crystal  symmetry  case  experiment  functional  remark  result
free-standing (110) slab of monoclinic (P21/c) Hf0.5Zr0.5O2 with 8 cation layers  -  alternating Hf and Zr planes, 1 NH3 adsorbed per 38 Å² cell on each surface  -  r2SCAN on r2SCAN+rVV10 geometries  not checked against measurements  surface energy γ (mean of both faces, relative to the crystal and free NH3 at 0 K) 0.98 J m-2; energy above the monoclinic bulk (space group P21/c), with NH3 referenced to the free molecule at 0 K 291.6 meV per cation; bulk energy of the parent phase with respect to monoclinic P21/c bulk 0.3 meV per cation; total-energy change on adsorption per NH3 added to the pristine slab (negative if stabilizing) -1.426 eV
a free-standing (001) film of 6 cation layers cut from tetragonal (P42/nmc) HfO2  -  indexed on a 3.6 × 3.6 × 5.2 Å cell, at -1.5% biaxial strain, bare  -  r2SCAN on r2SCAN+rVV10 geometries  not checked against measurements; it may have no barrier to the lower form; only metastable  surface energy γ (mean of both faces, relative to the equally strained crystal) 1.45 J m-2; total energy referenced to the zero-strain bulk monoclinic phase (space group P21/c) 556.6 meV per cation; size of the vacuum-level shift from one face to the other 0.00 eV
Ti  P63/mmc  (11-27) surface, unreconstructed, vicinal to (0001)  Ti (phase not stated): mean surface energy 1.7 J/m² (high temperature, printed temperature unit doubtful)  PBEsol  not checked against measurements  surface energy γ 2.29 J m-2
free-standing (100)-cut membrane of rutile-structured SnO2 (P42/mnm) comprising 6 cationic layers  -  2×1 supercell of 30 Å², on each face 2 O sites each replaced by 2 F  -  PBEsol on r2SCAN+rVV10 geometries  not checked against measurements  surface energy γ (mean of both faces, relative to the crystal and free HF and H2O at 0 K) -0.20 J m-2; energy relative to the bulk rutile (P42/mnm) phase and free HF and H2O at 0 K -62.3 meV per cation; ΔE per O → 2 F exchange vs. the bare slab (HF in, H2O out, negative if favorable) -1.389 eV; size of the vacuum-level shift from one face to the other 0.00 eV
Co  P63/mmc  (4-1-30) surface, unreconstructed, terrace ending in a close pair of planes, vicinal to (10-10), lowest-energy edge termination in PBEsol, whose least coordinated atom is Co with 7 neighbours  Co (Fm-3m): mean surface energy 2.282 J/m² (high temperature, near melting point)  RPBE on rescaled PBEsol geometries  not checked against measurements  surface energy γ 2.16 J m-2
isolated (11-20)-oriented La2O3 film with 8 cation layers, taken from the hexagonal P-3m1 structure  -  hkl in the 3.9 × 3.9 × 6.1 Å cell setting, 2 HF/41 Å² adsorbed on each face  -  HSE06 on r2SCAN+rVV10 geometries  not checked against measurements  surface energy γ (mean of both faces, relative to the crystal and free HF at 0 K) -0.79 J m-2; energy relative to bulk h-phase (P-3m1) and molecular HF at 0 K -254.7 meV per cation; total-energy change on adsorption per HF added to the pristine slab (negative if stabilizing) -2.364 eV
a free-standing (211) film of 5 cation layers cut from antipolar orthorhombic (Pbca) ZrO2  -  indexed on a 10.1 × 5.3 × 5.1 Å cell, at +3% biaxial strain, bare  -  LDA on r2SCAN+rVV10 geometries  not checked against measurements; it may have no barrier to the lower form; only metastable  surface energy γ (mean of both faces, relative to the equally strained crystal) 1.38 J m-2; total energy referenced to the zero-strain bulk monoclinic phase (space group P21/c) 551.3 meV per cation; size of the vacuum-level shift from one face to the other 0.00 eV
free-standing α-PbO2-type (Pbcn) GeO2(100) slab with 12 cation layers  -  indices defined for lattice constants 4.3, 5.3, 4.8 Å, nothing adsorbed  -  LDA on r2SCAN+rVV10 geometries  not checked against measurements  surface energy γ (mean of both faces) 1.92 J m-2; E − E_bulk(rutile, P42/mnm) 344.7 meV per cation; E_bulk(parent crystal) − E_bulk(rutile, P42/mnm) 91.3 meV per cation; size of the vacuum-level shift from one face to the other 0.00 eV
moly disilicide  -  (3 3 -2) face, C11b structure, unreconstructed, vicinal to (110), third lowest-energy step-edge termination in PBEsol at chemical potentials midway between the elemental limits, least-coordinated atom Mo (5 neighbours), 1 Si atom per period short of bulk and terraces  -  RPBE on rescaled PBEsol geometries  not checked against measurements  surface energy γ (chemical potentials midway between the pure elements' limits) 2.33 J m-2
unsupported (010) thin film of brookite-phase TiO2 with 6 cation layers  -  hkl in the 9.2 × 5.4 × 5.1 Å cell setting, 5 H2O/47 Å² adsorbed on each face  -  r2SCAN+rVV10  this method missed its lab check  surface energy γ (mean of both faces, relative to the crystal and free H2O at 0 K) -0.61 J m-2; total-energy change on adsorption per H2O added to the pristine slab (negative if stabilizing) -1.108 eV
freestanding (100) film of cubic-phase CeO2 (fluorite, space group Fm-3m) with a thickness of 6 cation layers  -  1 × 3 O removed and 1 × 2 N added per 29 Å² of each surface  -  one-shot HSE06 on r2SCAN+rVV10 orbitals and geometries  not checked against measurements  surface energy γ (mean of both faces, relative to the crystal and free NH3 and H2O at 0 K) 4.08 J m-2; energy relative to the bulk cubic (fluorite, Fm-3m) phase and free NH3 and H2O at 0 K 1249.9 meV per cation; E_sub per 2 N replacing 3 O (bare film reference, NH3 source, H2O by-product, negative if favorable) 4.724 eV; ΔIP vs. bare film (bulk VBM reference, mean of both surfaces) -1.95 eV
unsupported 10-cation-layer slab model of the (10-10) surface of α-Ga2O3 (corundum, R-3c)  -  indices defined for lattice constants 5.0, 5.0, 13.4 Å, nothing adsorbed  -  r2SCAN on r2SCAN+rVV10 geometries  not checked against measurements  surface energy γ (mean of both faces) 1.77 J m-2; relative energy referenced to the β (C2/m) bulk phase 398.7 meV per cation; parent-phase energy relative to β (C2/m) 28.6 meV per cation; size of the vacuum-level shift from one face to the other 0.00 eV